Computed values

At the PBE+D3(BJ) level, a neutral missing Na atom (v(Na)) in trigonal K2NaCl3 (P-3m1) (under -1.2% of biaxial strain in the (0001) plane ({111} on the underlying cubic axes), 24-atom cell, from the pure elements) (remark: doubtful: it includes the strain energy of another functional's geometry) shows a formation energy of 5.14 eV.

According to GGA-PBEsol, a neutral missing S atom (v(S)) (next to 3 Cd and 1 Zn) in trigonal ordered Cd0.5Zn0.5S (P3m1) (36-atom cell, from the pure elements) (remark: doubtful: it includes the strain energy of another functional's geometry) has a formation energy of 2.37 eV.

At the GGA-PBEsol level, a neutral missing Sb atom (v(Sb)) in tetragonal Au2InSn2Sb (P-4m2) (24-atom cell, from the pure elements) shows a formation energy of 0.32 eV.

According to GGA-PBE, a neutral missing N atom (v(N)) (next to 1 Al and 4 Sc) in trigonal ScAl2N3 (P-3m1) (36-atom cell, from the pure elements) has a formation energy of 3.76 eV.